DFT results

## SrPtP2 in No. 10
HSE06 results
average volume per atom: 21.7 Å3/atom